Formula & Symmetry & Method & Result \\
\hline
Cs$_2$MgSnTe$_4$ & I$\bar{4}$2m & GGA-PBEsol & lowest optical phonon at the zone centre (negative if imaginary) 40.13 cm⁻¹; mean electronic relative permittivity 6.637; long-wavelength refractive index (mean over directions) 2.576 \\
LaSSeTl & R3m & SevenNet-0 (machine-learned potential) & lowest optical phonon at the zone centre (negative if imaginary) 34.53 cm⁻¹ \\